Calculated properties

At the HSE06 on r2SCAN geometries level, a Zn atom (bonded to 4 O; 2.53 Å from the defect) at interstitial H (charge -1; as a hydroxyl; nearest metals Zn at 2.5 Å, Ga at 2.8 Å, In at 2.8 Å, In at 3.0 Å and In at 3.0 Å) in amorphous In-Ga-Zn oxide (In:Ga:Zn = 2:1:1) (remark: such values missed their lab check; a learned potential made the glass; it may ionize in a larger cell; metals trap two of the electrons, and in HSE06 such forms are almost never as stable as charge +1) shows a quadrupole coupling C_Q of ⁶⁷Zn of 35.1 MHz.